Simulation summary

Task: estimate the PET-OMat-S (machine-learned potential) result for ScAl₆BN₈ (space group P3m1, #156).
Answer: lowest q = 0 optical phonon frequency ν_opt (minus sign if imaginary) 61.83 cm⁻¹